Computed values

DFT-r2SCAN predicts that La<sub>10</sub>Co<sub>2</sub>InSn [I4/mmm] has a density of states within about 0.4 eV of the Fermi level of 1.109 states/eV per atom.

r2SCAN+rVV10 predicts that Ti on the Zr site in Hf<sub>2</sub>ZrFe<sub>9</sub> [R-3m] (1 in every 4 substituted) (remark: doubtful) has a density of states within about 0.4 eV of the Fermi level of 0.503 states/eV per atom, a spin polarisation near the Fermi level of -19.12 %, a net spin moment of the cell of 71.96 μB and a largest spin moment on one atom of 2.638 μB.

DFT-HSE06 predicts that Sr<sub>6</sub>Ag<sub>6</sub>Zn<sub>15</sub>Ga [P1] has a density of states within about 0.4 eV of the Fermi level of 0.383 states/eV per atom.

DFT-HSE06 predicts that a neutral native Ni interstitial in Ni<sub>3</sub>Cu<sub>3</sub>S<sub>8</sub> [R-3m] (supercell of 28 atoms) has a density of states within about 0.4 eV of the Fermi level of 0.456 states/eV per atom.

r2SCAN-L gives Bi on the W site (site 2 of 2) in NbW<sub>2</sub>MoS<sub>8</sub> [Pmm2] (1 in every 4 substituted) a density of states within about 0.4 eV of the Fermi level of 0.418 states/eV per atom.

DFT-HSE06 gives Ba substituting for Sr in Sr2Au3Zn4Sn [P-4m2] (25% Ba) a density of states within about 0.4 eV of the Fermi level of 0.401 states/eV per atom.

DFT-HSE06 predicts that neutral antisite Al on the Ag sublattice (next to 5 Ag, 5 Al and 2 Y) in YAg<sub>7</sub>Al<sub>5</sub> [C2] (supercell of 26 atoms) has a density of states within about 0.4 eV of the Fermi level of 0.228 states/eV per atom.

PBEsol+U+SOC gives L12 Pt<sub>3</sub>Ag [Pm-3m] a density of states within about 0.4 eV of the Fermi level of 0.908 states/eV per atom.

optB88-vdW predicts that a neutral vacancy on the Ag sublattice (site 4 of 5) in Mg<sub>3</sub>Ag<sub>12</sub>Al [P4/mmm] (supercell of 32 atoms) has a density of states within about 0.4 eV of the Fermi level of 0.294 states/eV per atom.

DFT-r2SCAN predicts that a neutral vacancy on the C sublattice in Ti<sub>6</sub>CN [P-31c] (supercell of 48 atoms) (remark: doubtful: the average over energy may be far from the value at the Fermi level itself, and can even change the other way) has a density of states within about 0.4 eV of the Fermi level of 0.838 states/eV per atom.

DFT-PBEsol predicts that Ge on the Al site in V<sub>7</sub>Al [R-3m] (1 in every 4 substituted) has a density of states within about 0.4 eV of the Fermi level of 1.296 states/eV per atom.

MS-B86bl predicts that A15 Nb<sub>3</sub>Te has a density of states within about 0.4 eV of the Fermi level of 0.512 states/eV per atom.